{"compound": "niccolite (nickel arsenide)", "system": "(101̄1)-oriented single crystal, current in the (101̄1) plane at 90° to [1̄21̄0], completely diffuse boundary scattering at the surfaces", "method": "r2SCAN + a Boltzmann size-effect model", "remark": "not checked against measurements; its bulk resistivity comes from a calculation that missed its lab check; the lattice has imaginary phonons at 295 K in one or more functionals", "295 K resistivity of a 5 nm-thick film [uOhm cm]": 21.6, "295 K resistivity of a 10 nm-thick film [uOhm cm]": 17.6, "295 K resistivity of a 20 nm-thick film [uOhm cm]": 15.8}
{"compound": "amorphous mixed oxide of indium, gallium and zinc in the atomic proportions 1:2:1", "system": "Zn atom (bonded to 4 O; 3.72 Å from the defect) at interstitial H (charge +1; as a hydroxyl; nearest metals In at 2.5 Å, Ga at 2.5 Å, In at 2.6 Å, Ga at 3.0 Å and Ga at 3.0 Å)", "method": "LAK on r2SCAN geometries", "remark": "such values missed their lab check; a learned potential made the glass; includes a lasting rearrangement of the glass", "nuclear quadrupole coupling constant C_Q of ⁶⁷Zn [MHz]": 12.0}
{"compound": "(Ca, Hf)-codoped w-GaN with Ca on 16.7% and Hf on 16.7% of cation sites", "system": "(0001) layer biaxially strained by -2%, one quasi-random Ga₃₂Ca₈Hf₈N₄₈ structure, one polar domain", "method": "r2SCAN+rVV10", "remark": "not checked against measurements", "C11 [GPa]": 258, "C12 [GPa]": 135, "C13 [GPa]": 120, "C33 [GPa]": 263, "C44 [GPa]": 56}
{"compound": "additional cobalt atom in the amorphous TiO₂ matrix", "system": "averaged over the lowest-energy site in each cell", "method": "r2SCAN+rVV10 on r2SCAN geometries", "remark": "not checked against measurements; a learned potential made the glass", "transition level ε(+2/+3) measured from the VBM [eV]": 1.13}
{"compound": "the gas-phase dissociative electron attachment e⁻ + Rh(allyl)(CO) → Rh(CO)⁻ + allyl", "method": "B2GP-PLYP-D3(BJ)//ωB97X-D3(BJ)", "remark": "not checked against measurements", "Eth (thermochemical, 0 K) [eV]": 1.49}
{"compound": "Mo", "space_group": "Im-3m", "system": "(100) surface, unreconstructed", "method": "RPBE on rescaled PBEsol geometries", "remark": "not checked against measurements", "E_vac − EF [eV]": 3.67, "observed": "work function = 4.3 eV (bcc, (100) face, field emission)"}
{"compound": "boron–magnesium neutral-atom pair in isolation", "system": "lowest-lying state found, rV(r)/(Z_1Z_2) in atomic units", "method": "scalar-relativistic r2SCAN", "remark": "not checked against measurements", "screening function at r = 1.3 Å": 0.0123, "screening function at r = 1.4 Å": 0.00877, "screening function at r = 1.5 Å": 0.00581, "screening function at r = 1.6 Å": 0.00347, "screening function at r = 1.8 Å": 0.000469, "screening function at r = 2 Å": -0.00102}
{"compound": "perovskite SrHfO₃ with 1 substitutional Hf_Sr and 1 V_Sr in 8 formula units", "system": "lowest arrangement found, stress-free, space group Pmm2, pseudocubic axes a ≤ b ≤ c", "method": "LDA", "remark": "not checked against measurements", "a-axis lattice constant [angstrom]": 3.975, "b-axis length [angstrom]": 4.013, "cell parameter along the c axis [angstrom]": 4.035, "cell volume divided by the number of formula units [Å³]": 64.37, "mean octahedron–anion–octahedron bond angle [deg]": 152.5}
{"compound": "amorphous In-Ga mixed oxide with a molar In-to-Ga ratio of 3:1", "system": "In atom (bonded to 6 O; 2.64 Å from the defect) at interstitial H (charge -1; as a hydroxyl; nearest metals In at 2.6 Å, In at 2.6 Å, In at 3.2 Å, Ga at 3.2 Å and In at 3.3 Å)", "method": "HSE06 on r2SCAN geometries", "remark": "such values missed their lab check, which had only other elements; a learned potential made the glass; it may ionize in a larger cell; metals trap two of the electrons, and in HSE06 such forms are almost never as stable as charge +1", "¹¹⁵In nuclear quadrupole coupling constant (C_Q) [MHz]": 141}
{"compound": "gas-phase dissociation GeCl3(OPh) → GeCl2(OPh) + Cl", "method": "ωB97M-V//ωB97X-D3(BJ)", "remark": "not checked against measurements", "bond dissociation energy (BDE) at 0 K [eV]": 3.86}
{"compound": "diamond cubic Si", "space_group": "Fd-3m", "system": "Ga on Si's site next to interstitial Fe, charge 0, spin 3/2, about C3v symmetry, nucleus: Si with 4 Si at 2.35 to 2.39 Å and 1 Fe at 2.79 Å, 2.79 Å from the atom with the most spin, mean of 3 alike", "method": "PBEsol on HSE06 geometries", "atomic spin population (Voronoi partitioning) [electrons]": -0.007}
{"compound": "perovskite modification of SrTiO₃", "system": "(001) film clamped to the lattice of SrIrO3, space group Ima2, pseudocubic axes a ≤ b", "method": "PBEsol on r2SCAN+rVV10 geometries", "remark": "not checked against measurements", "site-averaged aa component of the O Born effective charge tensor [e]": -3.08, "bb component of the Born effective charge tensor averaged over O sites [e]": -3.08, "mean Z*cc(O) [e]": -3.24}
{"compound": "amorphous InGaZnO₄ with 6.9 OH groups/nm²", "system": "Si atom (in H3OSi; bonded to 2 H and O, and to O of the surface) of the adsorbed product of the step O-SiH3* + H2O → O-SiH2(OH)* + H2 (earlier: SiH3(NiPr2) binds at O-H and loses NiPr2 as HNiPr2), coverage = 0.86/nm2", "method": "r2SCAN on r2SCAN+rVV10 geometries", "remark": "one small patch, and a learned potential made the glass; the surface is metastable, as it has a lower form; the product may have lower forms", "Bader atomic charge q(Si) in the electronic ground state [e]": 2.95, "final-state Bader charge of Si, including the core-hole charge [e]": 2.60, "core-hole-induced increase in the adsorbate's Bader electron count (overestimates CT)": 0.33}
{"compound": "NH₃* → NH₂* + H* on Ir(111) at a MeCp precoverage of 1.9 nm⁻²", "system": "cell cross-section 1.61 nm^2", "method": "RPBE//rev-vdW-DF2", "remark": "any barrier to entering the layer is left out", "TS energy vs. gas-phase reactant [eV]": 0.91}
{"compound": "Ir_W point defect in suspended monolayer 2H-WS₂", "method": "r2SCAN+rVV10", "remark": "such values missed their lab check", "transition level ε(-1/0) measured from the VBM [eV]": 1.43, "transition level ε(-1/0) measured down from the CBM [eV]": 0.54, "absolute (0/-1) transition level (vacuum level = 0) [eV]": -4.52}
{"compound": "amorphous Al₂O₃ with 7.2 OH/nm²", "system": "reaction MoCl5 → MoCl4* + Cl* at a full inhibitor layer of methanesulfonic acid (bound by MeSO3H + OH* → CH3SO3* + H2O; 3.6 per nm²), less one molecule per cell,, cell footprint 1.11 nm², gas pressure set to 10 Pa", "method": "transition-state theory on r2SCAN+rVV10", "remark": "not checked against measurements; an unconfirmed saddle; one patch of a glass that a learned potential made; the slab has a lower form; with estimated vibrations", "log10 of the first-order pre-exponential factor for reaction of the adsorbed species in s⁻¹ at 400 °C": 11.1, "log10[k(400 °C)/s⁻¹] for the adsorbed precursor state reacting": 5.8}